Simulation summary

| Crystal | Symmetry | Functional | Result |
|---|---|---|---|
| FeAgAl2 | P4/mmm | r²SCAN | unscreened plasma energy of the conduction electrons 4.87 eV; smallest principal Drude plasma energy ħω_p 3.54 eV; energy of the lowest plasmon mode 17.12 eV; Q_LSP (−ε′/ε″) at 633 nm 0.13; solar absorptance α_s (opaque) 45 %; light transmittance τ_v of a 10 nm layer 30 % |
| RhNi2Co | I-4m2 | r²SCAN | absorption cross section per particle volume (C_abs/V) for a small sphere immersed in water, 400 to 700 nm 11 μm²/μm³; absorption cross section per particle volume (C_abs/V) for a small sphere immersed in water, 700 to 1350 nm 3.3 μm²/μm³ |
| VHSeS | R3m | r²SCAN+rVV10 | volume 14.2 Å³ per atom |
| Ru6TaTi5 | Immm | r²SCAN | mean Bader atomic volume of titanium 9.2 Å3; mean Bader atomic volume of tantalum 13.2 Å3; mean Bader atomic volume of ruthenium 19.4 Å3 |
| PuRb2O3 | C2/m | r²SCAN shifted to the HSE06 gap | RI (λ = 589 nm, ⊥ ab plane) 1.82; refractive index along the a axis at 589 nm 2.06; refractive index along the b axis at 589 nm 2.08 |
| antiperovskite AlHo3C | - | r²SCAN | DOS at the Fermi level 0.10 per eV per atom |
| Sc7Te | Cmcm | r²SCAN | net magnetic moment μ 0.00 μB/atom |
| La3CuAg | Cmcm | r²SCAN | La 5d electron count per atom (filled states) 2.3; DOS-weighted average of E − E_F over occupied La 5d states -1.41 eV; La 4f electron count per atom (filled states) 0.1; DOS-weighted average of E − E_F over occupied La 4f states -1.11 eV; Cu 3d electron count per atom (filled states) 9.7; DOS-weighted average of E − E_F over occupied Cu 3d states -2.87 eV |
| Hg4GeS6 | Cc | r²SCAN+rVV10 | hole effective mass m_h* at 5° to the [10−1] axis 0.40 m_e; m_h* (∥ b) 1.3 m_e; hole effective mass m_h* at 6° to the [101] axis 1.9 m_e |
| SnTmRbCl6 | P312 | r²SCAN+rVV10 | electron effective mass in the ab plane 2.4 m_e; effective mass of electrons along the crystallographic c axis 3.3 m_e |
| Sc3CrRu4 | P4/mmm | r²SCAN | ρλ along the worst axis 18.4 ×10⁻¹⁶ Ω m² |
| Pb2La6C | Fm-3m | r²SCAN | N(E_F) with SOC 0.67 per eV per atom |